DFT results

crystal	space group	system	method	remark	result
strained Si₀.₅Ge₀.₅(001)-(2×1):H, lattice-matched in plane to Si (−2.0%), with the reaction site excluded from the H coverage	-	reaction SiH2Cl2(g) → SiH2Cl* + Cl* (dissociative adsorption) at the two atoms of one dimer (bare Si and bare Si), surface cell area 2.36 nm²	transition-state theory on ωB97M-V//r2SCAN+rVV10	r2SCAN+rVV10 missed its lab check on barriers; one random arrangement of the alloy	decadic logarithm of the rate per available site in 1/s, from the gas phase over the barrier, at 1 Torr and 400 °C 3.6; decadic logarithm of the rate per available site in 1/s, from the gas phase over the barrier, at 1 Torr and 600 °C 3.1; decadic logarithm of the rate per available site in 1/s, from the gas phase over the barrier, at 1 Torr and 800 °C 2.8; decadic logarithm of the rate per available site in 1/s, from the gas phase over the barrier, at 1 Torr and 1000 °C 2.7; log₁₀ of the first-order rate constant for reaction from the adsorbed state, in s⁻¹, at 400 °C 10.8; log₁₀ of the first-order rate constant for reaction from the adsorbed state, in s⁻¹, at 600 °C 11.0
interstitial O in amorphous Ga-Zn oxide (Ga:Zn = 1:1)	-	at a site where it rests at charge 0 as a peroxide ion, with O bonded to Ga at 1.98 Å, Zn at 2.15 Å, and O bonded to Ga at 1.92 Å, Zn at 1.98 Å, Zn at 2.15 Å, Fermi level at the conduction band minimum, against ½O2	DFT-HSE06	a learned potential made the glass; not checked against measurements, and a related check on crystals missed; one site in one model	charged-state formation energy (q = 0) 1.11 eV; charged-state formation energy (q = -2) -1.53 eV
thermal ALD of IrAl on Al/Ir-terminated IrAl(110) from Ir(CH2CHCH2)(CO)3, then AlH3(N(CH3)3)	-	doses: 10 Pa for 2 s then 100 Pa for 10 s, with 5 s purges	a mean-field microkinetic model on rev-vdW-DF2 (worse than guessing on published processes)	this model missed its lab check; growth from the precursor alone may be false; the model has no sink for the precursor's carbon, so any that stays limits growth; by-products leave only because the model's crowding weakens their binding; the cycles deposit an excess of the co-reactant's metal, off the film's composition, with solid C favoured; the amount may depend on the film's assumed reach; the co-reactant alone keeps depositing its own metal	net Al gain per ALD cycle at a substrate temperature of 400 °C 4.5e+06 atoms/nm²; net Ir gain per ALD cycle at a substrate temperature of 400 °C 17 atoms/nm²
bare (110)-oriented molybdenum surface	-	I atom (bonded to 3 Mo of the surface; one of 2 alike) of reacted SiH2I2 (split into Si (on Mo), 2 × H (on Mo) and 2 × I (on Mo)), surface coverage 0.89 nm⁻²	RPBE ΔSCF on r2SCAN+rVV10 geometries	its lab check passed, but had no case like this; other products may be lower	I 3d5/2 core-electron binding energy (CEBE) from E_F on a scale anchored to one measured line 620.24 eV
alpha-alumina	-	Al monovacancy (V_Al), charge +2, spin 3/2, about C1 symmetry, nucleus: O with 3 Al at 1.87 to 1.93 Å, with the most spin, mean of 2 alike	DFT-HSE06	a lower, rearranged state exists; the state is in doubt	¹⁷O principal hyperfine coupling constant (smallest in magnitude) 23.9 MHz; ¹⁷O principal hyperfine coupling constant (middle by magnitude) 24.3 MHz; ¹⁷O A-tensor eigenvalue of largest magnitude -98.7 MHz; core contribution to the ¹⁷O Fermi contact term 34.4 MHz
La2Rh2Cd	P4/mbm	r2SCAN structure	LAK + Boltzmann transport with a constant mean free path	the same calculation in r2SCAN missed its lab check	n_H(295 K) from the magnitude of the mean Hall coefficient 1.54 ×10²² cm⁻³; Hall mobility at 295 K normalized to a 1 nm mean free path 1.72 cm²/Vs
gold	No. 225	P substitutional (P_Au)	DFT-PBEsol	not checked against measurements	relative formation energy of P (most stable site = 0) 0.00 eV
ordered Hf₀.₅Zr₀.₅O₂	No. 7	oxygen–hafnium divacancy (V_O–V_Hf), polar orthorhombic phase, Hf and Zr in alternate (001) planes, charge -1, spin 1/2, on the O site with 2 Hf and 1 Zr at a mean 2.11 Å, about C1 symmetry, nucleus: Hf with 8 O at 2.05 to 2.70 Å, 2.7 Å from the atom with the most spin	PBEsol on HSE06 geometries	this charge is never the stable one	∫(ρ↑ − ρ↓) dV over the atom's Voronoi cell -0.006 electrons
titanium aluminide	No. 123	migration of the B interstitial, at the highest-energy saddle point for 3D diffusion, B coordinated by 3 Al and 3 Ti	DFT-r2SCAN	run without spin, though r2SCAN would give the crystal moments; rough, from a coarse k-mesh	Ω_rel 11.5 Å³
the gas-phase reaction Al(CH3CH(CH2)CH3)3 → Al(CH3CH(CH2)CH3)2 + CH3CH(CH2)CH3	-	-	CCSD(T)//PBE0-D3(BJ)	not checked against measurements	heat of reaction, ΔH, at 298 K 331.3 kJ mol⁻¹
rhodium	No. 225	Ti substitutional (Ti_Rh)	PBEsol + defect scattering theory	-	specific residual resistivity (dilute limit) 2.52 μΩ cm per at.%
alpha-quartz SiO2	P3221	Cu on Si's site, charge +1, spin 2, about C2 symmetry	PBEsol on HSE06 geometries	a lower, rearranged state exists	total copper spin population 0.99 electrons; total oxygen spin population 3.01 electrons; total silicon spin population 0.00 electrons